GGA-PBEsol predicts that the band of the rock of NH2 bonded to Si (4 modes per cell) at the reacting site after the step Mo(CO)6 → Mo(CO)5* + CO on (0001) surface of β-Si$_{3}$N$_{4}$ bearing 6.0 NH$_{2}$ and 6.0 NH per square nanometer (slab model with a cell area of 1.5 nm²) (remark: such values missed their lab check in r2SCAN+rVV10; the product may have lower forms) has a harmonic wavenumber (intensity-weighted mean) of 851 cm-1.
r2SCAN+rVV10 predicts that a loss peak (mostly the antisymmetric Si-O stretch of O bonded to two Si) in the infrared difference spectrum (after less before, reacting groups only, field normal to the surface, 20 cm-1 line width) of the step O-SiMe3* + AlMe2(OiPr) → O-AlMe(OiPr)* + SiMe4 (earlier: SiMe3(NMe2) binds at O-H and loses NMe2 as HNMe2) on α-cristobalite SiO2(101) with 4.9 single silanols per nm² (1.6 nm² cell) (remark: such values missed their lab check in r2SCAN+rVV10; the product may have lower forms) has a harmonic wavenumber of 1085 cm-1.